Simulation summary

Ta2Au [Fmmm], Zr substituting for Ta, 12.5% Zr by r²SCAN → density of states within about 0.4 eV of the Fermi level 0.713 states/eV per atom
ZnAs4 [P21/c, No. 14] by HSE → density of states within about 0.4 eV of the Fermi level 0.040 states/eV per atom
PdAu6Sn [P-6m2, No. 187], Pb_Sn, 1 out of 6 by r2SCAN+rVV10 → density of states within about 0.4 eV of the Fermi level 0.309 states/eV per atom
TiW2NbSe8 [P-6m2, No. 187], neutral Nb_W, supercell of 36 atoms by r2SCAN+rVV10 → density of states within about 0.4 eV of the Fermi level 0.420 states/eV per atom
ScIr2In [P4/mmm], Ag substituting for Ir, 1 in 16 by r2SCAN+SOC → density of states within about 0.4 eV of the Fermi level 0.281 states/eV per atom
ZrS [P4/nmm], Pd substituting for Zr, 1 in 16 by r²SCAN (remark: doubtful: the cells may differ in a second way, such as a distortion that only some of them made, so their differences needn't come from the stated change) → density of states within about 0.4 eV of the Fermi level 0.481 states/eV per atom
PtRh4Ni3 [Pmm2, No. 25] by r2SCAN+rVV10 → density of states within about 0.4 eV of the Fermi level 1.188 states/eV per atom, spin polarisation near the Fermi level -22.43 %, largest spin moment on one atom 0.975 μB
Sc4Pd2CuIn [R-3m, No. 166], neutral In_Pd, supercell of 32 atoms by HSEsol → density of states within about 0.4 eV of the Fermi level 0.495 states/eV per atom
ScPdSi [Pnma, No. 62] by r2SCAN+SOC → density of states within about 0.4 eV of the Fermi level 0.528 states/eV per atom
Ba2SrGe6 [Immm], La substituting for Sr, 1 in 4 by r2SCAN+SOC → density of states within about 0.4 eV of the Fermi level 0.264 states/eV per atom
PdAu3 [Pmm2], neutral Pd-on-Au antisite (site 2 of 3), 32-atom cell by GGA-PBEsol → density of states within about 0.4 eV of the Fermi level 0.411 states/eV per atom
Ca2Cu4Si3P [P4mm, No. 99], neutral V_Cu (next to 2 P and 2 Si), supercell of 30 atoms by r2SCAN+D3(BJ) → density of states within about 0.4 eV of the Fermi level 0.266 states/eV per atom
CaCu7O12 [Im-3, No. 204] by r²SCAN → density of states within about 0.4 eV of the Fermi level 0.412 states/eV per atom
DyY3Ni2Ge6 [P6/mmm, No. 191] by GGA-PBEsol → density of states within about 0.4 eV of the Fermi level 0.829 states/eV per atom, spin polarisation near the Fermi level -52.43 %, largest spin moment on one atom 4.598 μB
Ti2TaAlC2 [P-3m1, No. 164], P_C (next to 3 Ta and 3 Ti), 1 out of 16 by GGA-PBEsol → density of states within about 0.4 eV of the Fermi level 0.344 states/eV per atom
Ga6NAs4Sb [Cm, No. 8] by DFT-LDA → density of states within about 0.4 eV of the Fermi level 0.106 states/eV per atom